{"formula": "monoclinic ZnTeO4", "sg": "P2/c", "xc": "HSE06", "calculated E_gap [eV]": 2.7}